Simulation summary

## H interstitial in amorphous In-Zn-O (In:Zn = 1:2), mean over samples
HSE06 results
remark: a learned potential made the glass; the activation energy is too high, to judge by measurements
long-range migration barrier from the deepest site (charge +1): 1.34 eV

## the reaction CH3NH* → CH3N* + H* on Al/Ni-terminated NiAl(110)
RPBE//rev-vdW-DF2 results
activation barrier from the adsorbed reactant: 0.90 eV

## bare Rh(111), C atom (in CH3; bonded to 3 H, and to 3 Rh of the surface; one of 2 alike) of reacted InMe3 (split into CH3In (on Rh) and 2 × CH3 (on Rh)), coverage 1.01 per nm²
r2SCAN on r2SCAN+rVV10 geometries results
remark: other products may be lower
Bader charge of C (ground state): -0.37 e
Bader charge of C (with the core hole, counting its charge): -1.16 e
adsorbate's gain of Bader electrons with the core hole (which overstates the charge transfer): 0.76

## bare Ru(0001) surface, C atom (in C6H18N3Si; bonded to 3 H and N; C-N 1.45 Å) of reacted SiH(NMe2)3 (split into C6H18N3Si (on Ru) and H (on Ru)), coverage 0.99 per nm²
r2SCAN ΔSCF on r2SCAN+rVV10 geometries results
remark: its lab check passed, but had no case like this; other products may be lower; the hole is probably overscreened in this small cell
core-level C 1s binding energy (from the Fermi level, calibrated to one measured line): 285.53 eV

## surface reaction SiN(CH3)2* → N(CH3)2* + Si* on the Si-terminated NbSi2(10-12) surface
r2SCAN+rVV10//rev-vdW-DF2 results
remark: the same calculation in rev-vdW-DF2 missed its lab check; a lower path, on which other bonds change too, may exist
activation barrier from the adsorbed reactant: 0.96 eV

## Hg-for-Pd substitution in amorphous Pd78Cu6Si16, mean over sites
RPBE on r2SCAN geometries results
remark: not checked against measurements; a learned potential made the glass; only 2 sites gave a value; sites were chosen for an easy hop of the host's atom
barrier to hop into a neighbouring Pd vacancy: 0.20 eV

## interstitial Bi atom in organosilicate glass (SiCOH) with 25% CH2 bridges, charge +2, mean over cells' lowest sites
r²SCAN results
remark: this method missed its lab check; the glass is a bond-switching model
distance from Bi to its nearest atom: 2.34 Å

## GaN in No. 186, interstitial Mg at the threading edge (a-type) dislocation, Burgers vector 1/3⟨11-20⟩, line along [0001], glide plane (1-100), core structure: 8 ring, one defect per 10.4 Å of line
r²SCAN results
remark: this method missed its lab check in Si; the clean core has a lower form, which was corrected for; the core shifts or is rebuilt, so it depends on the defects' spacing
binding energy to the dislocation (positive if they attract, Fermi level at mid-gap, charge 0 at the core and +2 in the bulk): 4.27 eV
binding energy to the dislocation (positive if they attract, charge +2): 3.86 eV

## aqueous conversion of [Cu(C4H5O6)(H2O)5]⁺ (octahedral, doublet, ligand bound by 1 carboxyl O, protonated at alcohol O ×2 and carboxyl O) to [Cu(C4H5O6)(H2O)3]⁺ (octahedral, doublet, ligand bound by 2 alcohol OH and 1 carboxyl O, protonated at carboxyl O and coordinated alcohol O ×2), balanced by liquid water; ligand, in any protonation state: L-tartrate
r2SCAN-D4/SMD//B3LYP-D4 with no outer waters results
remark: not checked against measurements
standard Gibbs energy change at 25 °C: 11.3 kJ/mol

## gas-phase formation of RhHF5 and BH2F from RhF6 and BH3 via ligand exchange
PW6B95-D3(BJ)//ωB97X-D3(BJ) results
remark: not checked against measurements; a species has a lower, rearranged form
reaction enthalpy at 298 K: -213.4 kJ/mol

## tantalum-doped, titanium-deficient rutile TiO2 (4 Ta_Ti and 1 Ti vacancy per 16-formula-unit supercell), lowest arrangement found, stress-free, space group F222, the ideal rutile cell's axes a ≤ b
PBEsol on r2SCAN+rVV10 geometries results
remark: this method missed its lab check; the rutile cell can't hold a distortion that may lower it
optical permittivity along a: 6.66
optical permittivity along b: 6.66
optical permittivity along c: 7.57

## AlH3 adsorbed on W(110)
rev-vdW-DF2 results
zero-point energy change on adsorption: 0.08 eV
net Bader charge on the adsorbate: -0.15 e
work function change on adsorption (one adsorbate per 1.14 nm²): 0.08 eV
highest harmonic wavenumber of the adsorbate: 1897 cm-1

## gaseous SiH2(nPr), name: dihydrido(propyl)silicon
binary-encounter-Bethe (BEB) theory on Hartree-Fock orbitals with an ωB97M-V threshold results
remark: not checked against measurements
total electron-impact ionization cross section at 8 eV: 0.0257 Å²
total electron-impact ionization cross section at 10 eV: 0.383 Å²
total electron-impact ionization cross section at 12 eV: 0.723 Å²
total electron-impact ionization cross section at 15 eV: 1.93 Å²
total electron-impact ionization cross section at 20 eV: 4.76 Å²
total electron-impact ionization cross section at 30 eV: 8.82 Å²

## gaseous OsI2, name: osmium diiodide
PBE0-D3(BJ)//ωB97X-D3(BJ) results
remark: not checked against measurements; probably a little low, as the bonds to iodine come out too short
vertical electron affinity: 2.76 eV
anion vertical detachment energy: 2.83 eV

## HF-assisted hydrolysis of the B–F bond of [B(OH)2F-F]⁻ in aqueous solution, 3 further explicit waters, etchant at 1 mol/L, dissociative path
DLPNO-CCSD(T)/CBS//B3LYP-D4 plus ωB97M-V/SMD solvation results
remark: this method missed its lab check; the change with temperature is unreliable
log10 of the Eyring rate per bond in s⁻¹ (80 °C, 1 mol/L of etchant): 0.9

## SiO2 in No. 152, α-quartz structure, in compression along [10-10], other stresses relaxed
r²SCAN results
lowest phonon frequency (over a small supercell's wavevectors without the translations, negative if imaginary, at 22% compressive strain): 2.22 THz

## dissociation of adsorbed AlBrI into adsorbed AlI and Br on the Al/Sc-terminated Al3Sc(111) surface
harmonic transition-state theory on r2SCAN+rVV10//rev-vdW-DF2 results
remark: the same calculation in rev-vdW-DF2 missed its lab check on barriers
log10 of the forward rate constant in s⁻¹ (200 °C): 10.8
log10 of the forward rate constant in s⁻¹ (300 °C): 11.1
log10 of the forward rate constant in s⁻¹ (400 °C): 11.3
log10 of the backward rate constant in s⁻¹ (300 °C, per site at unit coverages): 9.4

## the gas-phase dissociation Al(OH)2 → Al(OH) + OH
CCSD(T)//ωB97X-D3(BJ) results
remark: not checked against measurements
bond dissociation energy at 0 K: 3.36 eV

## 3-atom Bi nucleus on a Ta(110) substrate, lowest form found, unreacted with the surface
GGA-PBEsol results
remark: the same calculation in r2SCAN+rVV10 missed its lab check
binding energy per atom against isolated adatoms (positive if bound): 0.08 eV
energy to detach one atom as an isolated adatom: 0.13 eV
binding energy per atom against free atoms (positive if bound): 4.50 eV

## Cu_3/β-Si3N4(10-10) with surface NH2 and NH densities of 4.5 and 4.5 nm⁻², respectively, lowest flat-lying form
r2SCAN+rVV10 results
remark: may include a change of the surface itself
shortest Cu-Cu distance within the cluster: 2.34 Å
shortest distance to a surface N atom: 2.06 Å
net Bader charge on the cluster: -0.06 e
net Hirshfeld spin moment on the cluster: 0.6 μB
adhesion energy against the free cluster frozen in this shape (positive if bound): 2.99 eV

## BSG (Si30B8O72, B:Si = 4:15), reaction B-O + NH3 → B-NH2 + H-O of one molecule with one B-O bond, at one 1.36 Å bond picked for a low transition state, with the attacked B bonded to 3 O, and the leaving O to 1 B and 1 Si at an angle of 141° to the bond
transition-state theory on r2SCAN+rVV10 results
remark: not checked against measurements; the glass is a bond-switching model; no tunnelling or back reaction
log10 of the prefactor in s⁻¹ (including the zero-point term, 900 °C): 13.4

## an isolated pair of neutral Cu and Ta atoms, lowest electronic state found, relative to the separate atoms
scalar-relativistic MP2 results
remark: not checked against measurements; lacks spin-orbit coupling, which matters here
interaction energy (1.5 Å apart): 11.32 eV
interaction energy (1.6 Å apart): 6.609 eV
interaction energy (1.8 Å apart): 1.642 eV
interaction energy (2 Å apart): -0.548 eV
interaction energy (2.2 Å apart): -1.394 eV

## Co atom inserted into amorphous GeSe2, charge +1, mean over cells
r²SCAN results
remark: a learned potential made the glass; the guest binds to a flaw of the glass in some cells
Bader charge of Co (at the start of migration): 0.55 e
net spin moment (at the start of migration): 2 μB
distance from Co to its nearest atom (at the start of migration): 2.37 Å
strain energy of the glass (at the start of migration): 0.89 eV

## amorphous InGaZnO4, O atom (bonded to 3 In and 1 Ga at 2.07 to 2.27 Å), defect-free, quenched sample 8
r2SCAN with semicore states results
remark: such values missed their lab check; a learned potential made the glass
quadrupole coupling C_Q of ¹⁷O: -2.27 MHz

## gas-phase reaction Ti(NH2)(NMe2)3 → Ti(NMe2)3 + NH2
PBE0-D3(BJ) results
Ti-N distance to the leaving ligand in the reactant: 1.921 Å
total Wiberg-Mayer bond order to the leaving ligand: 0.94
relaxed force constant of the bond that breaks: 284 N/m
Bader charge on the leaving ligand in the reactant: -0.59 e
electronic dissociation energy to unrelaxed fragments: 410 kJ/mol

## Ga2O3 in the amorphous state, O atom (neighbours Ga at 1.93 Å (which has 5 O), Ga at 1.97 Å (4 O), Ga at 1.99 Å (5 O); 2.79 Å from the defect) at an O vacancy (charge +1; the missing O was bonded to 3 Ga; nearest metals Ga at 1.7 Å, Ga at 1.9 Å, Ga at 2.5 Å, Ga at 3.0 Å and Ga at 3.5 Å)
HSE06 on r2SCAN geometries results
remark: a learned potential made the glass; this form is never the stable one in HSE06
net s spin on the atom (in its PAW sphere): 0.006 electrons
net p spin on the atom (in its PAW sphere): 0.051 electrons

## the gas-phase reaction Hf(NMe2)4 + H2O → Hf(NMe2)3(OH) + HNMe2
CCSD(T)//PBE0-D3(BJ) results
remark: not checked against measurements; the reactants first form a complex; the barrier from the reactants' complex may be much higher
activation enthalpy at 298 K (one step, from separated reactants): -26.6 kJ/mol

## ferroelectric orthorhombic phase of HfO2 with 50% Zr on cation sites, the dopants filling neighbouring cation layers perpendicular to [100] one after another, stress-free, Hf16Zr16O64 cell, uniform polarization reversal with oxygen crossing the cation planes, through Pbcm
GGA-PBEsol results
remark: the same calculation in r2SCAN+rVV10 missed its lab check; real films switch at far lower fields
intrinsic coercive field from the path's steepest slope (forward): 16.0 MV/cm
intrinsic coercive field from the path's steepest slope (backward): 16.0 MV/cm

## monoclinic HfO2 in No. 14, pair made of N incorporated on the O sublattice and F incorporated on the O sublattice, in its lowest form at each charge
HSE06 results
remark: not checked against measurements
relaxation volume (charge 0): 1.9 Å³
slope of the formation energy with tensile biaxial strain in the (001) plane (charge 0): -36 meV/%
slope of the formation energy with tensile strain under uniaxial stress along [100] (charge 0): -24 meV/%

## electron-impact fragmentation of AsH2Cl gas into the cation AsH2⁺ and the atomic anion Cl⁻
r2SCAN-D4//ωB97X-D3(BJ) results
remark: not checked against measurements
thermochemical threshold energy at 0 K: 9.21 eV

## AlHF(a) → AlF(a) + H(a) on the Al-terminated (110) face of Al3Ta
harmonic transition-state theory on r2SCAN+rVV10//rev-vdW-DF2 results
remark: the same calculation in rev-vdW-DF2 missed its lab check on barriers; the saddle has no imaginary mode on a rigid slab
log10 of the forward rate constant in s⁻¹ (200 °C): 5.1
log10 of the forward rate constant in s⁻¹ (300 °C): 6.7
log10 of the forward rate constant in s⁻¹ (400 °C): 7.9
log10 of the backward rate constant in s⁻¹ (300 °C, per site at unit coverages): 13.1

## [ZrCl(OH)3(H2O)2] dissolved in water, distorted octahedral, singlet
ωB97M-V/SMD//B3LYP-D4 with no outer waters results
HOMO energy: -10.318 eV
LUMO energy (may be a diffuse state): 0.523 eV
continuum solvation energy: -172.1 kJ/mol
dipole moment: 14.02 D